Simulation summary

## BeB2C2 in Pmmn, no. 59
r2SCAN+rVV10 results
calculated band gap: 0.37 eV

## Ba2PdH in Fd-3m, (100) surface
r²SCAN results
work function: 2.19 eV

## Zn3S2F2 in I-4m2, no. 119
r2SCAN+rVV10 results
density: 4.25 g/cm³
energy above competing phases: 38 meV/atom
cohesive energy: 3.49 eV/atom

## Lu4Pd3 in I4/mmm, no. 139
r²SCAN results
net magnetic moment: 0.00 μB/atom